{"compound": "Ni2Pd2Pt3", "space_group": "R3m", "system": "on the lattice of Co3Pd2Ni2", "method": "GGA-PBE", "mean nearest-neighbor separation [Å]": 2.514, "avg. NN distance at the Pt site (12 neighbors) [Å]": 2.650}
{"compound": "HoCrTeO6", "space_group": "P-31c", "method": "r²SCAN", "remark": "4f levels left out", "calculated gap between occupied and unoccupied bands at the sampled k-points (may overestimate the band gap, reported as 0 below 0.1 eV) [eV]": 2.44}
{"compound": "K4Cl3Br", "space_group": "R-3m", "system": "+1% biaxial strain in the (0001) plane", "method": "PBE+D3", "volume per atom [A^3/atom]": 34.4}
{"compound": "ZnCd5S6", "space_group": "R3", "system": "-3% biaxial strain in the (0001) plane", "method": "MACE-MPA-0 (machine-learned potential)", "strain-induced change in total energy [meV/atom]": 13.86, "mean in-plane stress (negative in compression) [GPa]": -3.026}